Simulation summary

Pd4Cu5Au2 (C2/m) by r2SCAN -> 450 nm reflectance 55 %, 550 nm reflectance 60 %, 633 nm reflectance 64 %, 650 nm reflectance 65 %
MgH4C4O6 (I222, No. 23) by r2SCAN -> electron m* (∥ a) 2.4 m₀, c-axis electron effective mass 4.4 m₀, conduction-band effective mass along b 7.1 m₀
ZrCoGe3 (Cmmm) by r2SCAN -> interband ε2 at 3 eV 18, interband ε2 at 5 eV 15
NaTe6Zr3 (P-3m1, No. 164) by r2SCAN+rVV10 -> E_form -1.08 eV/atom